DFT results

[r²SCAN+rVV10 shifted to the HSE06 gap] C2H4CdIN5 [P21/c]: onset of direct absorption at 1 per μm = 5.01 eV, calculated onset above band gap = 0.48 eV, onset of direct absorption at 10 per μm = 5.62 eV, direct absorption at 589 nm = 0.00 per μm, efficiency of an ideal solar cell 0.5 μm thick by direct absorption = 0.0 %
[r²SCAN+U shifted to the HSE06 gap] BaNd2NiO5 [Immm] (remark: 4f levels left out): onset of direct absorption at 1 per μm = 4.38 eV, calculated onset above band gap = 0.86 eV, onset of direct absorption at 10 per μm = 5.01 eV, direct absorption at 589 nm = 0.00 per μm, efficiency of an ideal solar cell 0.5 μm thick by direct absorption = 0.1 %
[r²SCAN shifted to the HSE06 gap] 1:2 ordered perovskite Ba3CaTa2O9: onset of direct absorption at 1 per μm = 5.21 eV, calculated onset above band gap = 0.36 eV, onset of direct absorption at 10 per μm = 5.54 eV, direct absorption at 589 nm = 0.00 per μm, efficiency of an ideal solar cell 0.5 μm thick by direct absorption = 0.0 %
[r²SCAN shifted to the HSE06 gap] scheelite-type LiScF4: onset of direct absorption at 1 per μm = 8.89 eV, calculated onset above band gap = 0.04 eV, onset of direct absorption at 10 per μm = 8.99 eV, direct absorption at 589 nm = 0.00 per μm, efficiency of an ideal solar cell 0.5 μm thick by direct absorption = 0.0 %
[r²SCAN+rVV10 shifted to the HSE06 gap] Ag2Mg3Br8 [C2/m]: onset of direct absorption at 1 per μm = 4.26 eV, calculated onset above band gap = 0.08 eV, onset of direct absorption at 10 per μm = 4.99 eV, direct absorption at 589 nm = 0.00 per μm, efficiency of an ideal solar cell 0.5 μm thick by direct absorption = 0.0 %
[r²SCAN+rVV10 shifted to the HSE06 gap] Na2AcNpCl8 [P2/m]: onset of direct absorption at 1 per μm = 4.69 eV, calculated onset above band gap = 1.00 eV, onset of direct absorption at 10 per μm = 5.29 eV, direct absorption at 589 nm = 0.00 per μm, efficiency of an ideal solar cell 0.5 μm thick by direct absorption = 0.0 %
[r²SCAN+rVV10 shifted to the HSE06 gap] KAc2Cl7 [R-3m]: onset of direct absorption at 1 per μm = 6.42 eV, calculated onset above band gap = 0.05 eV, onset of direct absorption at 10 per μm = 6.68 eV, direct absorption at 589 nm = 0.00 per μm, efficiency of an ideal solar cell 0.5 μm thick by direct absorption = 0.0 %
[r²SCAN shifted to the HSE06 gap] RbP4N7 [Pnma]: onset of direct absorption at 1 per μm = 5.58 eV, calculated onset above band gap = 0.26 eV, onset of direct absorption at 10 per μm = 6.21 eV, direct absorption at 589 nm = 0.00 per μm, efficiency of an ideal solar cell 0.5 μm thick by direct absorption = 0.0 %
[r²SCAN+rVV10 shifted to the HSE06 gap] TlHgICl2 [P21/m]: onset of direct absorption at 1 per μm = 3.56 eV, calculated onset above band gap = 0.17 eV, onset of direct absorption at 10 per μm = 3.89 eV, direct absorption at 589 nm = 0.00 per μm, efficiency of an ideal solar cell 0.5 μm thick by direct absorption = 1.0 %
[r²SCAN+rVV10 shifted to the HSE06 gap] NH4GaF4 [I4/mcm]: onset of direct absorption at 1 per μm = 8.32 eV, calculated onset above band gap = 0.47 eV, onset of direct absorption at 10 per μm = 8.70 eV, direct absorption at 589 nm = 0.00 per μm, efficiency of an ideal solar cell 0.5 μm thick by direct absorption = 0.0 %
[r²SCAN+rVV10 shifted to the HSE06 gap] Ba4PbCl10 [R-3m]: onset of direct absorption at 1 per μm = 5.56 eV, calculated onset above band gap = 0.05 eV, onset of direct absorption at 10 per μm = 5.56 eV, direct absorption at 589 nm = 0.00 per μm, efficiency of an ideal solar cell 0.5 μm thick by direct absorption = 0.0 %
[r²SCAN shifted to the HSE06 gap] Ba3Y(BO3)3 [R-3]: onset of direct absorption at 1 per μm = 6.69 eV, calculated onset above band gap = 0.21 eV, onset of direct absorption at 10 per μm = 7.03 eV, direct absorption at 589 nm = 0.00 per μm, efficiency of an ideal solar cell 0.5 μm thick by direct absorption = 0.0 %
[r²SCAN shifted to the HSE06 gap] Li2Ge4O9 [Pca21]: onset of direct absorption at 1 per μm = 5.24 eV, calculated onset above band gap = 0.35 eV, onset of direct absorption at 10 per μm = 6.20 eV, direct absorption at 589 nm = 0.00 per μm, efficiency of an ideal solar cell 0.5 μm thick by direct absorption = 0.0 %
[r²SCAN+rVV10 shifted to the HSE06 gap] CsRb2Cl3 [P-3m1]: onset of direct absorption at 1 per μm = 6.33 eV, calculated onset above band gap = 0.02 eV, onset of direct absorption at 10 per μm = 6.98 eV, direct absorption at 589 nm = 0.00 per μm, efficiency of an ideal solar cell 0.5 μm thick by direct absorption = 0.0 %
[r²SCAN+U shifted to the HSE06 gap] mullite-type GdMn2O5: onset of direct absorption at 1 per μm = 3.38 eV, calculated onset above band gap = 0.30 eV, onset of direct absorption at 10 per μm = 3.70 eV, direct absorption at 589 nm = 0.00 per μm, efficiency of an ideal solar cell 0.5 μm thick by direct absorption = 2.1 %
[r²SCAN+rVV10 shifted to the HSE06 gap] SrHBr3 [Pna21]: onset of direct absorption at 1 per μm = 5.84 eV, calculated onset above band gap = 0.26 eV, onset of direct absorption at 10 per μm = 6.28 eV, direct absorption at 589 nm = 0.00 per μm, efficiency of an ideal solar cell 0.5 μm thick by direct absorption = 0.0 %
[r²SCAN+rVV10 shifted to the HSE06 gap] Rb4LaCe3Se8 [R-3m]: onset of direct absorption at 1 per μm = 3.12 eV, calculated onset above band gap = 0.13 eV, onset of direct absorption at 10 per μm = 4.92 eV, direct absorption at 589 nm = 0.00 per μm, efficiency of an ideal solar cell 0.5 μm thick by direct absorption = 2.5 %
[r²SCAN shifted to the HSE06 gap] Li2CuHfO4 [I-4m2]: onset of direct absorption at 1 per μm = 2.95 eV, calculated onset above band gap = 0.04 eV, onset of direct absorption at 10 per μm = 3.12 eV, direct absorption at 589 nm = 0.00 per μm, efficiency of an ideal solar cell 0.5 μm thick by direct absorption = 5.1 %
[r²SCAN shifted to the HSE06 gap] Na2LaNpO6 [P21/c]: onset of direct absorption at 1 per μm = 4.08 eV, calculated onset above band gap = 0.94 eV, onset of direct absorption at 10 per μm = 4.21 eV, direct absorption at 589 nm = 0.00 per μm, efficiency of an ideal solar cell 0.5 μm thick by direct absorption = 1.5 %
[r²SCAN+U shifted to the HSE06 gap] Y3CoO6 [Cmc21]: onset of direct absorption at 1 per μm = 3.39 eV, calculated onset above band gap = 0.09 eV, onset of direct absorption at 10 per μm = 4.02 eV, direct absorption at 589 nm = 0.00 per μm, efficiency of an ideal solar cell 0.5 μm thick by direct absorption = 1.7 %
[r²SCAN+rVV10 shifted to the HSE06 gap] ordered Cs0.25Rb0.75Cl [Cmmm]: onset of direct absorption at 1 per μm = 6.30 eV, calculated onset above band gap = 0.04 eV, onset of direct absorption at 10 per μm = 7.08 eV, direct absorption at 589 nm = 0.00 per μm, efficiency of an ideal solar cell 0.5 μm thick by direct absorption = 0.0 %
[r²SCAN shifted to the HSE06 gap] orthorhombic PrBO3 (remark: 4f levels left out): onset of direct absorption at 1 per μm = 6.56 eV, calculated onset above band gap = 0.21 eV, onset of direct absorption at 10 per μm = 7.46 eV, direct absorption at 589 nm = 0.00 per μm, efficiency of an ideal solar cell 0.5 μm thick by direct absorption = 0.0 %
[r²SCAN shifted to the HSE06 gap] Na2Tm2B2TeO10 [P21/c] (remark: 4f levels left out): onset of direct absorption at 1 per μm = 5.58 eV, calculated onset above band gap = 0.50 eV, onset of direct absorption at 10 per μm = 5.97 eV, direct absorption at 589 nm = 0.00 per μm, efficiency of an ideal solar cell 0.5 μm thick by direct absorption = 0.0 %
[r²SCAN+rVV10 shifted to the HSE06 gap] FrNa2PS4 [I-42m]: onset of direct absorption at 1 per μm = 4.41 eV, calculated onset above band gap = 0.66 eV, onset of direct absorption at 10 per μm = 5.29 eV, direct absorption at 589 nm = 0.00 per μm, efficiency of an ideal solar cell 0.5 μm thick by direct absorption = 0.0 %